the gas-phase dissociation WOI → WI + O; r2SCAN-D4//ωB97X-D3(BJ) (remark: not checked against measurements); bond dissociation energy D_0: 7.59 eV
a-HfO2 slab with 6.7 surface OH per nm², reaction C2H5* → C2H4 + H* at a full inhibitor layer of iodoethane (bound by EtI → C2H5* + I*; 1.7 per nm²), slab cell with a surface area of 1.19 nm²; transition-state theory on rev-vdW-DF2//r2SCAN+rVV10 (remark: r2SCAN+rVV10 missed its lab check on layers' densities and losses; one patch of a glass that a learned potential made); Arrhenius activation energy E_a,f of the forward step, T = 250 °C: 1.83 eV; log10 of the forward rate constant in s⁻¹ at 250 °C: -4.6; log10(k_−1/s⁻¹) for the reverse step at 250 °C: 3.3; E_a for desorption of the gaseous product (Arrhenius, 250 °C): 0.33 eV; 250 °C desorption rate constant of the gaseous product, as log10(k/s⁻¹): 11.9
amorphous indium gallium zinc oxide with an atomic ratio of In:Ga:Zn = 3:1:1, O atom (bonded to 3 In and 1 Ga; 2.68 Å from the defect) at interstitial H (charge +1; as a hydroxyl; nearest metals In at 2.6 Å, Zn at 2.7 Å, In at 2.7 Å, Ga at 2.7 Å and In at 2.8 Å); LAK on r2SCAN geometries (remark: such values missed their lab check; a learned potential made the glass); ¹⁷O C_Q: -2.23 MHz
cubic elemental tantalum (space group Im-3m), relaxed (112)[-1-11] shear, constant hydrostatic P = 4 GPa, stress and strain measured from the pressurized state; r2SCAN; strain along the plane normal under 1.4% shear: 0.1 %; strain along the plane normal under 3.5% shear: 0.3 %; strain along the plane normal under 7% shear: 0.5 %; strain along the plane normal under 10.5% shear: 0.8 %; strain along the plane normal under 14% shear: 0.7 %
freestanding (100)-oriented ZrO2 thin film 6 cation layers thick, cut from the ferroelectric orthorhombic Pca2_1 phase, P ∥ c, 1 H2O(ads) per face, 26 Å² cell; r2SCAN+rVV10 (remark: not checked against measurements); surface stress σ_s parallel to the 5.06 Å side of the cell (+ tensile, − compressive): -0.85 N/m; surface stress perpendicular to the 5.06 Å cell edge (tensile positive): -0.89 N/m; magnitude of the surface stress f_xy (x along the 5.06 Å cell edge): 1.63 N/m
gaseous Nb(NtBu)F3, name: (tert-butylimido)trifluoroniobium; ωB97X-D3(BJ); Nb partial atomic charge (Hirshfeld): 1.00 e; q_Hirshfeld(NtBu): -0.18 e; Hirshfeld charge per F atom: -0.27 e
amorphous oxide of Ga and Zn in the atomic ratio 1:1, O atom (bonded to 2 Ga and 2 Zn at 1.85 to 2.09 Å), sample 1, generated by quenching, no defect introduced; HSE06 on r2SCAN geometries (remark: such values missed their lab check; a learned potential made the glass); ¹⁷O C_Q: 3.27 MHz
tetragonal dimolybdenum nitride (space group I4_1/amd), Al randomly substituted for Mo, 6.2 defects per 100 lattice sites, i.e. 9% of the Mo sublattice, static lattice, directionally averaged; PBEsol + Kubo-Greenwood (remark: not checked against measurements; the perfect host distorts too; even the perfect host changes shape in PBEsol, so it may not keep this structure); residual (zero-temperature) resistivity: 99.9 micro-ohm cm; residual electrical resistivity normalized by defect concentration: 16 μΩ cm per % of sites
gas-phase dissociation InMe⁻ → In + CH3⁻; ωB97M-V//ωB97X-D3(BJ) (remark: not checked against measurements; more diffuse functions might bind the anion more); dissociation energy at 0 K: 2.27 eV
elementary step CH3CH* + * → CH2CH* + H* on NiSi2(111) with Si termination; r2SCAN+rVV10//rev-vdW-DF2 (remark: not checked against measurements); reaction energy with each species adsorbed separately: -0.16 eV
bare Cu(111) as against amorphous SiO2 with 4.1 × 10¹⁴ OH/cm², initial uptake of methoxo(methyl)bis(methylcyclopentadienyl)hafnium after the inhibitor butanethiol (100 Pa; a full layer wherever it stays), precursor gas at 10 Pa; transition-state theory on r2SCAN+rVV10 (no better than guessing on published processes) (remark: this method missed its lab check on sticking probabilities; first steps on ideal surfaces, not a film's selectivity; one patch of a glass that a learned potential made; the limits are for a further step that takes 1 s or no time; the reference surface relaxed to a lower form; the slab has a lower form; this approach missed its lab check on selectivity; uptake on Cu(111) is rough); log10 uptake-rate ratio, Cu(111) over SiO2, at 150 °C (lower bound): -48.3; log10 uptake-rate ratio, Cu(111) over SiO2, at 250 °C (lower bound): -42.0; upper limit of the log10 uptake-rate ratio Cu(111)/SiO2 at 150 °C: -31.1; upper limit of the log10 uptake-rate ratio Cu(111)/SiO2 at 250 °C: -25.8
rhodium thermal ALD on Rh(211), metal precursor [RhCl(CO)2]2, co-reactant HCOOH, doses: 10 Pa for 2 s then 100 Pa for 10 s, with 5 s purges; a mean-field microkinetic model on r2SCAN+rVV10//rev-vdW-DF2 (worse than guessing on published processes) (remark: this model missed its lab check; every site acts as a step edge in the model; the model has no sink for the precursor's carbon, so any that stays limits growth; no sign that the precursor is stable; the slab's lower magnetic state isn't used; the window has gaps); high-temperature end of the ALD window for a scan from 50 to 400 °C: 275 °C